Sr2CaCu2 (space group P4/mbm, #127) was studied in r2SCAN meta-GGA, where its elastic constant C11 equals 41.6 GPa, its elastic constant C12 equals 17.6 GPa, its elastic constant C13 equals 22.2 GPa, its elastic constant C33 equals 41.1 GPa, its elastic constant C44 equals 19.1 GPa and its elastic constant C66 equals 16.4 GPa.
Within r2SCAN+U, NiFeO3 (space group R3) is found to have an elastic constant C11 of 331 GPa, an elastic constant C12 of 146 GPa, an elastic constant C13 of 120 GPa, an elastic constant C33 of 273 GPa, an elastic constant C44 of 92.3 GPa and an elastic constant C14 of 3.0 GPa.
MgPtZn3 (space group Cmcm, #63) was studied in r2SCAN meta-GGA, where its volume equals 16 Å³/atom.
Within r2SCAN meta-GGA, Na2Mg5(PO4)4 (space group P-1, #2) is found to have an elastic constant C11 of 171 GPa, an elastic constant C12 of 49.4 GPa, an elastic constant C13 of 45.2 GPa, an elastic constant C22 of 187 GPa, an elastic constant C23 of 53.0 GPa and an elastic constant C33 of 160 GPa.
La2Cu2Ag (space group P4/mbm, #127) was studied in r2SCAN meta-GGA, where its volume equals 23 Å³/atom.
Within r2SCAN+rVV10, Sr2AlSnSe5 (space group Cmc21, #36) is found to have an avg. Bader vol. (Sr) of 19.3 Å3, an avg. Bader vol. (Al) of 6.2 Å3, an avg. Bader vol. (Sn) of 20.6 Å3 and an avg. Bader vol. (Se) of 34.7 Å3.
Within r2SCAN+U shifted to the HSE06 gap, Cr5(PO4)4 (space group P-1) is found to have a direct optical absorption onset E_onset at 1 μm⁻¹ of 2.81 eV, a computed absorption edge offset above E_g of 0.01 eV, a direct optical absorption onset E_onset at 10 μm⁻¹ of 5.25 eV, an absorption coefficient at 589 nm from direct transitions of 0.00 per μm and an ideal PCE at 0.5 μm absorber thickness (direct transitions only) of 4.7 %.
Within r2SCAN meta-GGA, Sc2RhIr (space group Fm-3m, #225) is found to have a spectral reflectance R(λ) at 450 nm of 31 %, a spectral reflectance R(λ) at 550 nm of 49 %, a spectral reflectance R(λ) at 633 nm of 64 % and a spectral reflectance R(λ) at 650 nm of 66 %.